DFT results

At the HSE level, monoclinic Sr2Ni2As2N (C2/m, no. 12) (-1% [001] uniaxial strain) shows a calculated energy gap of 0.0 eV.

Experiment gives ZnS (β (cubic)) at ambient pressure a band gap of 3.6 eV (direct). According to r2SCAN0, trigonal ZnS (P3m1, no. 156) (at a pressure of 4 GPa) has a calculated energy gap of 4.5 eV.

According to MVS, orthorhombic ordered Mg0.25Hg0.75S0.25Te0.75 (Pmm2, no. 25) has a calculated energy gap of 1.3 eV.

According to r²SCAN, monoclinic La4PTe2O (P2/m, no. 10) has a calculated energy gap of 0.0 eV.